DFT results

Crystal  Symmetry  Theory  Density of states within about 0.2 eV of the Fermi energy [states/eV per atom]
CoPdAs  P4/nmm  hybrid DFT (HSE06)  0.140